Computed values

PBEsol predicts that KSrRhF6 (P312) (+0.5% biaxial strain in the (11-20) plane) has a frequency of the lowest Γ-point optical mode (negative values denote imaginary frequencies) of -43.50 cm^-1, an ε∞ (isotropic average) of 2.413 and a static refractive index n(0) averaged over directions of 1.554.
PBEsol predicts that orthorhombic intermetallic Ru₂AlNi (Pmm2, no. 25) has a mean atomic volume of 12.8 Å^3/atom.